DFT results

| crystal | symmetry | system | functional | remark | result |
|---|---|---|---|---|---|
| Cs5Ag2PO4 | P-42m | carriers: holes | hybrid DFT (HSE06) | - | HSE06 hole effective mass along the lightest direction 0.62 m_0; maximum effective mass of holes over all directions with the HSE06 hybrid functional 1.97 m_0; assured hole density-of-states effective mass (HSE06) 0.76 m_0; N$_v$*K* for holes (HSE06) 0.9; assured hole Fermi surface complexity factor (HSE06) 0.9; smallest HSE06-calculated vertical energy distance from the hole band to the next band near the VB edge 1.97 eV |
| platinous sulfide | P4$_2$/mmc, tetragonal | carriers: holes | hybrid DFT (HSE06) | - | HSE06 hole effective mass along the lightest direction 0.40 m_0; maximum effective mass of holes over all directions with the HSE06 hybrid functional 3.19 m_0; assured hole density-of-states effective mass (HSE06) 0.74 m_0; N$_v$*K* for holes (HSE06) 1.5; assured hole Fermi surface complexity factor (HSE06) 1.5; smallest HSE06-calculated vertical energy distance from the hole band to the next band near the VB edge 0.31 eV |
| diarsenic triselenide | R$\bar{3}$m, rhombohedral | carriers: holes | hybrid DFT (HSE06) | - | HSE06 hole effective mass along the lightest direction 0.35 m_0; maximum effective mass of holes over all directions with the HSE06 hybrid functional 0.37 m_0; assured hole density-of-states effective mass (HSE06) 0.54 m_0; N$_v$*K* for holes (HSE06) 6.6; assured hole Fermi surface complexity factor (HSE06) 1.2; smallest HSE06-calculated vertical energy distance from the hole band to the next band near the VB edge 0.34 eV |
| ScSbO3 | R-3 | carriers: holes | hybrid DFT (HSE06) | - | HSE06 hole effective mass along the lightest direction 0.88 m_0; maximum effective mass of holes over all directions with the HSE06 hybrid functional 1.09 m_0; assured hole density-of-states effective mass (HSE06) 0.97 m_0; N$_v$*K* for holes (HSE06) 0.9; assured hole Fermi surface complexity factor (HSE06) 0.9; smallest HSE06-calculated vertical energy distance from the hole band to the next band near the VB edge 1.40 eV |
| BeP2 | P21/c | carriers: holes | hybrid DFT (HSE06) | - | HSE06 hole effective mass along the lightest direction 0.22 m_0; maximum effective mass of holes over all directions with the HSE06 hybrid functional 4.00 m_0; assured hole density-of-states effective mass (HSE06) 1.24 m_0; N$_v$*K* for holes (HSE06) 4.3; assured hole Fermi surface complexity factor (HSE06) 4.3; smallest HSE06-calculated vertical energy distance from the hole band to the next band near the VB edge 0.00 eV |
| Cd$_7$Ga$_3$Sb$_3$S$_7$ | Pmm2, orthorhombic | carriers: holes | hybrid DFT (HSE06) | - | HSE06 hole effective mass along the lightest direction 0.09 m_0; assured hole density-of-states effective mass (HSE06) 0.46 m_0; N$_v$*K* for holes (HSE06) 2.8; assured hole Fermi surface complexity factor (HSE06) 2.8; smallest HSE06-calculated vertical energy distance from the hole band to the next band near the VB edge 0.61 eV |
| Hg$_3$V$_2$O$_6$ | C2/m, monoclinic | carriers: holes | hybrid DFT (HSE06) | - | HSE06 hole effective mass along the lightest direction 0.32 m_0; assured hole density-of-states effective mass (HSE06) 1.45 m_0; N$_v$*K* for holes (HSE06) 3.6; assured hole Fermi surface complexity factor (HSE06) 3.6; smallest HSE06-calculated vertical energy distance from the hole band to the next band near the VB edge 2.38 eV |
| BaLaAgO2 | Cmcm | carriers: holes | hybrid DFT (HSE06) | - | HSE06 hole effective mass along the lightest direction 0.19 m_0; maximum effective mass of holes over all directions with the HSE06 hybrid functional 38.28 m_0; assured hole density-of-states effective mass (HSE06) 0.79 m_0; N$_v$*K* for holes (HSE06) 4.7; assured hole Fermi surface complexity factor (HSE06) 3.8; smallest HSE06-calculated vertical energy distance from the hole band to the next band near the VB edge 2.17 eV |
| InSn$_2$Br$_5$ | I4/mcm, tetragonal | carriers: holes | hybrid DFT (HSE06) | - | HSE06 hole effective mass along the lightest direction 0.94 m_0; maximum effective mass of holes over all directions with the HSE06 hybrid functional 1.30 m_0; HSE06 hole DOS mass 4.18 m_0; assured hole density-of-states effective mass (HSE06) 2.51 m_0; N$_v$*K* for holes (HSE06) 8.1; assured hole Fermi surface complexity factor (HSE06) 3.7 |
| tetragonal Ba2YCu3O6 | P4/mmm | carriers: holes | hybrid DFT (HSE06) | without spin-orbit coupling | HSE06 hole effective mass along the lightest direction 1.61 m_0; maximum effective mass of holes over all directions with the HSE06 hybrid functional 39.97 m_0; HSE06 hole DOS mass 7.80 m_0; assured hole density-of-states effective mass (HSE06) 7.80 m_0; N$_v$*K* for holes (HSE06) 6.0; assured hole Fermi surface complexity factor (HSE06) 6.0 |
| Si$_8$BC$_8$P | P3m1, trigonal | - | hybrid DFT (HSE06) | - | HSE06 hole effective mass along the lightest direction 0.46 m_0; assured hole density-of-states effective mass (HSE06) 1.04 m_0 |
| InS | P31m | carriers: holes | hybrid DFT (HSE06) | - | HSE06 hole effective mass along the lightest direction 0.61 m_0; maximum effective mass of holes over all directions with the HSE06 hybrid functional 1.73 m_0; assured hole density-of-states effective mass (HSE06) 2.89 m_0; N$_v$*K* for holes (HSE06) 4.6; assured hole Fermi surface complexity factor (HSE06) 3.8; smallest HSE06-calculated vertical energy distance from the hole band to the next band near the VB edge 0.52 eV |
| TiSn$_2$O$_4$ | P4$_2$/mbc, tetragonal | carriers: holes | hybrid DFT (HSE06) | - | HSE06 hole effective mass along the lightest direction 1.26 m_0; maximum effective mass of holes over all directions with the HSE06 hybrid functional 1.52 m_0; assured hole density-of-states effective mass (HSE06) 3.03 m_0; N$_v$*K* for holes (HSE06) 3.4; assured hole Fermi surface complexity factor (HSE06) 3.4; smallest HSE06-calculated vertical energy distance from the hole band to the next band near the VB edge 0.00 eV |
| CuCdO$_2$ | P4/mmm, tetragonal | carriers: holes | hybrid DFT (HSE06) | without spin-orbit coupling | HSE06 hole effective mass along the lightest direction 0.50 m_0; HSE06 hole DOS mass 5.35 m_0; assured hole density-of-states effective mass (HSE06) 5.34 m_0; N$_v$*K* for holes (HSE06) 19.4; assured hole Fermi surface complexity factor (HSE06) 19.4; smallest HSE06-calculated vertical energy distance from the hole band to the next band near the VB edge 0.10 eV |
| GeSi$_2$As$_3$ | Cmc2$_1$, orthorhombic | carriers: holes | hybrid DFT (HSE06) | - | HSE06 hole effective mass along the lightest direction 0.12 m_0; maximum effective mass of holes over all directions with the HSE06 hybrid functional 0.70 m_0; assured hole density-of-states effective mass (HSE06) 0.36 m_0; N$_v$*K* for holes (HSE06) 1.6; assured hole Fermi surface complexity factor (HSE06) 1.6; smallest HSE06-calculated vertical energy distance from the hole band to the next band near the VB edge 1.08 eV |
| ZrNb$_2$WO$_4$(AsO$_4$)$_4$ | P4, tetragonal | carriers: holes | hybrid DFT (HSE06) | - | HSE06 hole effective mass along the lightest direction 0.21 m_0; assured hole density-of-states effective mass (HSE06) 3.41 m_0; N$_v$*K* for holes (HSE06) 19.5; assured hole Fermi surface complexity factor (HSE06) 13.4; smallest HSE06-calculated vertical energy distance from the hole band to the next band near the VB edge 0.25 eV |
| Ba4Sr4PbFe4Hf2O16Br6 | P-4m2 | carriers: holes | hybrid DFT (HSE06) | without spin-orbit coupling | HSE06 hole effective mass along the lightest direction 0.24 m_0; assured hole density-of-states effective mass (HSE06) 0.61 m_0; N$_v$*K* for holes (HSE06) 2.2; assured hole Fermi surface complexity factor (HSE06) 2.2; smallest HSE06-calculated vertical energy distance from the hole band to the next band near the VB edge 0.98 eV |
| ZrNbVWO10 | P2 | carriers: holes | hybrid DFT (HSE06) | - | HSE06 hole effective mass along the lightest direction 0.30 m_0; assured hole density-of-states effective mass (HSE06) 2.27 m_0; N$_v$*K* for holes (HSE06) 11.4; assured hole Fermi surface complexity factor (HSE06) 4.7; smallest HSE06-calculated vertical energy distance from the hole band to the next band near the VB edge 0.27 eV |